| Crystal | Symmetry | Theory | Result |
|---|---|---|---|
| BiV5O10 | P1, triclinic | r2SCAN+U | mass density 5.67 g/cm3; signed distance to the hull of all other phases (positive above) 9 meV per atom |
| antiperovskite Co3SnC | Pm-3m | DFT (r2SCAN) | mass density 9.13 g/cm3; signed distance to the hull of all other phases (positive above) 148 meV per atom; atomization energy per atom 4.86 eV/atom; DOS at the Fermi level 0.33 per eV per atom |
| BaHg2Tl2 | P4_2/mnm, tetragonal | r2SCAN+rVV10 | mass density 10.68 g/cm3; signed distance to the hull of all other phases (positive above) -11 meV per atom; atomization energy per atom 2.09 eV/atom; DOS at the Fermi level 0.40 per eV per atom |
| Cu2CdSnSeS3 | Cm, monoclinic | r2SCAN+rVV10 | mass density 5.11 g/cm3; signed distance to the hull of all other phases (positive above) 18 meV per atom; atomization energy per atom 3.62 eV/atom |
| ScGaN2 | Pmc21 | DFT (r2SCAN) | mass density 4.63 g/cm3; signed distance to the hull of all other phases (positive above) 200 meV per atom; atomization energy per atom 5.33 eV/atom |
| KC3O5N4H | P-1 | r2SCAN+rVV10 | mass density 2.13 g/cm3; signed distance to the hull of all other phases (positive above) 699 meV per atom; atomization energy per atom 4.60 eV/atom |
| Ti7Ge3O20 | Cmmm, orthorhombic | DFT (r2SCAN) | mass density 4.78 g/cm3; signed distance to the hull of all other phases (positive above) 33 meV per atom; atomization energy per atom 6.20 eV/atom |
| FeIr5 | Cmmm, orthorhombic | DFT (r2SCAN) | mass density 20.20 g/cm3; signed distance to the hull of all other phases (positive above) 27 meV per atom; atomization energy per atom 6.74 eV/atom; DOS at the Fermi level 0.88 per eV per atom |
| Zr6CoGa2 | P-62m | DFT (r2SCAN) | mass density 6.94 g/cm3; signed distance to the hull of all other phases (positive above) 13 meV per atom; atomization energy per atom 5.35 eV/atom; DOS at the Fermi level 0.92 per eV per atom |
| Cu8Fe2O5(PO4)4 | C2/m, monoclinic | r2SCAN+U | mass density 4.31 g/cm3; signed distance to the hull of all other phases (positive above) 16 meV per atom |
| K2PdAs2 | Cmcm, orthorhombic | DFT (r2SCAN) | mass density 3.94 g/cm3; signed distance to the hull of all other phases (positive above) -75 meV per atom; atomization energy per atom 2.94 eV/atom |
| double perovskite Ca2InTaO6 | - | DFT (r2SCAN) | mass density 6.28 g/cm3; signed distance to the hull of all other phases (positive above) -12 meV per atom; atomization energy per atom 6.14 eV/atom |